First-principles data

At the rev-vdW-DF2 level, intragranular diffusion of Ru in bulk Cu (remark: the same calculation in r2SCAN missed its lab check) shows a diffusion barrier of the Ru_CuV_Cu pair of 1.25 eV. According to HSE06 on r²SCAN geometries, an O atom (bonded to 2 Ga and 1 Zn; 3.93 Å from the defect) at interstitial H (charge -1; as a hydroxyl; nearest metals Ga at 2.5 Å, Ga at 2.8 Å, Ga at 2.8 Å, Ga at 2.8 Å and Zn at 3.2 Å) in amorphous gallium zinc oxide with an atomic Ga:Zn ratio of 5:1 (remark: such values missed their lab check; a learned potential made the glass; metals trap two of the electrons) has a C_Q (e²qQ/h) of ¹⁷O of 6.48 MHz. At the r²SCAN+rVV10 level, initially bare tetragonal SrTiO3(001), SrO-ended, after adsorbing 7.4 HCl per nm² (1.21 nm² cell) (remark: a rebuilt layer, which a real surface needn't reach; from a provisional projection) shows a mean ICOHP per H–O bond, added H with 1 O neighbours of -9.39 eV and an ICOBI-derived mean bond order of H–O bonds formed by added H having 1 O in the first coordination shell of 0.77. According to PBEsol (partly with r²SCAN force constants) + T-matrix and Boltzmann transport, substitutional Br on the O site (BrO) in rhombohedral ZnInGaO₄ (IGZO) (space group R3m) (direction-averaged, ordered crystal model, O site in a 1 Ga/3 Zn coordination shell, defect charge q = +1, N_def = 1×10^20 cm^-3, phonon-electron scattering omitted) (remark: the same calculation in r2SCAN missed its lab check on dopants that give free carriers; the defect's scattering is probably a little low; the real, disordered material conducts heat much less well) has a κ_lat(200 K) of 27.9 W/mK, a κ_lat(400 K) of 12.9 W/mK and a κ_lat(600 K) of 8.60 W/mK. According to r²SCAN+rVV10 with HSE06 band edges, a Mn interstitial defect (Mnᵢ) in rhombohedral Bi₃SbTe₆ (space group R-3m) (ordered alloy) (remark: a lower state may be missing; a further charge may be stable; this method missed its lab check) has a most positive stable charge of 2 e and a minimum stable charge q_min of 1 e. At the DLPNO-CCSD(T)/CBS//B3LYP-D4 plus ωB97M-V/SMD solvation with no outer waters level, the ligand-exchange equilibrium [Sn(C₂H₈NO)(OH)(H₂O)₃]²⁺ + C₂H₇NO ⇌ [Sn(C₂H₈NO)₂(OH)₂]²⁺ + 2 H₂O in water (ligand, in any protonation state: ethanolamine) (remark: the same calculation in ωB97M-V/SMD missed its lab check; the method's mean absolute error on like measurements is 9.5 log units) shows a log10 of the association constant at 25 °C of 7.8. At the HSE06 on r²SCAN geometries level, an In atom (neighbours O at 2.13, 2.14 and 2.32 Å; H at 2.38 Å; nearest metal Zn at 2.97 Å; 2.38 Å from the defect) with the most spin in its sphere at an O vacancy holding one H (charge 0; as H on metal; the missing O was bonded to 2 In and 1 Ga; nearest metals Ga at 1.8 Å, In at 2.4 Å, In at 2.5 Å, Ga at 3.1 Å and Zn at 3.2 Å) in a-InGaZnO (In:Ga:Zn = 3:1:2) (remark: not checked against measurements; a learned potential made the glass; it may ionize in a larger cell; this method's Ga and In couplings were 30 to 70% too small in two measured radicals; the isotropic part lacks core polarization; this form is never the stable one in HSE06) shows a ¹¹⁵In Fermi contact hyperfine coupling of 7286 MHz, a weakest principal hyperfine coupling to the indium-115 nucleus of 7213 MHz, an intermediate-magnitude principal value of the ¹¹⁵In hyperfine tensor of 7214 MHz and a strongest principal hyperfine coupling to the indium-115 nucleus of 7431 MHz. According to optB88-vdW//rev-vdW-DF2, the reaction Al(CH3)3* → Al(CH3)2* + CH3* on Al-terminated RuAl(100) precovered with 6.5 CH3 per nm² (1.07 nm² cell) (remark: this method puts whole depositions too far uphill; the layer rearranges into a higher form than its reference, and a lower one may exist; an adsorbed state may be short-lived) has a reaction energy relative to isolated adsorbed species, without coadsorbate interactions of 0.65 eV. According to r²SCAN+rVV10, the reaction W-O + H2O → W-OH + H-O of one molecule with one W-O bond in a-WO₃ (single 1.76 Å bond picked for low TS energy, attacked W 5-fold coordinated by O, leaving O 2-fold coordinated by W, bond angle at that O 126°) (remark: a learned potential made the glass; other bonds change too; its cells are open ones, with large voids) has a ZPE correction to the energy of the reactant complex (relative to the isolated molecule and pristine glass) of 0.12 eV, a ZPE correction to the barrier measured from the separated reactants (free gas and empty glass) of 0.00 eV and a reaction-energy zero-point correction ΔZPE (free gas and pristine glass as reference) of 0.09 eV. At the ωB97M-V//ωB97X-D3(BJ) level, the gas-phase ion-pair formation e⁻ + Ni(dmae)2 → Ni(dmae)⁻ + dmae⁺ (rearranged) + e⁻ (dmae: 2-dimethylaminoethoxo) (remark: not checked against measurements; a ground state's spin is unsure) shows a 0 K thermochemical threshold energy of 8.90 eV. At the PBEsol ΔSCF on r²SCAN+rVV10 geometries level, a surface Y atom (bonded to 5 O, and to F of the adsorbate; 1.5 Å below the adsorbate-free surface's top heavy atom) beside reacted hexafluoroacetylacetone (enol) (split into C5HF6O2 (on Y) and H (on O)) on fluorinated bixbyite Y₂O₃(111) surface (3.1 bridging F/nm²) (surface concentration Γ = 0.52 nm⁻²) (remark: its lab check passed, but had no case like this; other products may be lower; less sure for a transition metal in a compound) shows a binding energy offset of the yttrium 3d5/2 photoemission peak from the substrate's own peak of 0.40 eV. At the PBEsol ΔSCF on r²SCAN+rVV10 geometries level, an O atom (in C9H17N2O3Zr; bonded to H and O; donating an H bond to O) of the adsorbed product of the step O-Zr(C5H5)(NMe2)2* + O3 → O-Zr(C5H5)(NMe2)(NMeCH2-OOOH)* (earlier: ZrCp(NMe2)3 binds at O-H and loses NMe2 as HNMe2) on α-cristobalite SiO2(101) with 4.9 single silanols per nm² (coverage 0.61 per nm²) (remark: its lab check passed, but had no case like this; the product may have lower forms; less sure, as electrons probably drifted into a level that the hole pulls down) shows an O 1s BE (vs. E_vac of the adsorbate-free surface, one-point calibration to experiment) of 539.00 eV and a binding energy offset of the oxygen 1s photoemission peak from the substrate's own peak of 1.06 eV. At the r2SCAN meta-GGA level, Ni segregated at the Σ9 (114)[1-10] symmetric tilt grain boundary in fcc Rh (solute on the Rh site 1.7 Å away from the interface plane, boundary area of 1.23 nm² per solute atom) (remark: this method missed its lab check) shows an E_seg vs. substitutional solute in bulk Rh (E_seg < 0: segregation favored) of -0.19 eV. According to PBEsol on HSE06 geometries, Si on Hf's site next to Ti on Hf's site in monoclinic HfO2 (space group P21/c) (charge -1, spin 1/2, about C1 symmetry, nucleus: Hf with 7 O at 2.05 to 2.25 Å, 3.33 Å from the atom with the most spin) has a Voronoi spin population of the atom of 0.008 electrons. At the r2SCAN meta-GGA level, a defect pair of substitutional Al on the In site and substitutional W on the In site (AlIn–WIn) in cubic diindium trioxide (charge +3, C1 symmetry, further mode above the host's phonon bands: the 3rd highest of 3, largest on an O with 1 W, 3 In and 5 O as neighbours) shows a vibrational frequency in the harmonic approximation of 650 cm-1. At the r2SCAN meta-GGA level, a free-standing 1.57 nm diameter [110] nanowire of TaP (space group I41md) (58 atoms per repeat, as Ta29P29) shows a bond deficit of the ideal cut normalised to the bulk bond count (r_cut = 3.03 Å) of 14 % and a fraction of undercoordinated atoms in the ideal bulk-cut structure of 45 %.